[r²SCAN+rVV10] Al_2 on hydroxylated α-Al2O3(0001) (15.3 bridging OH nm⁻²), lowest-energy isomer identified, without surface reaction (remark: this method missed its lab check): Eb/n relative to isolated adatoms (positive = attractive) = 0.30 eV, ΔE for detaching one adatom to infinite separation on the surface = 0.59 eV, energy per atom relative to the bulk metal = 2.12 eV, energy released per atom on forming the adsorbed cluster from free gas-phase atoms (positive if exothermic) = 1.61 eV
[rev-vdW-DF2] CoH(PF3)4(ads) → Co(PF3)4(ads) + H(ads) on CoAl(110) with mixed Al/Co termination (remark: this method missed its lab check): energy barrier for the surface reaction from the adsorbed initial state = 0.31 eV, transition-state energy relative to the gas-phase reactant = -0.23 eV